compound, system, functional, remark, d_TS(H–O) of the bond formed in the reaction [Å], d_TS(S–Si) of the bond formed in the reaction [Å], d_TS(S–H) of the bond cleaved in the reaction [Å], d_TS(O–Si) of the bond cleaved in the reaction [Å], lower bound on ν_imag of the transition state [cm⁻¹]
methyl-functionalized amorphous SiO2 (model of SiOCH) with 2.8 Si-CH3/nm² and 1.4 OH/nm², "reaction BuSH → SBu* + H* (by S-H scission, opening one of the surface's Si-O bonds; BuSH = butanethiol), slab cell with a surface area of 1.45 nm²", r2SCAN+rVV10, one patch of a glass that a learned potential made; the slab may have a lower form, 1.23, 2.34, 1.61, 1.84, 959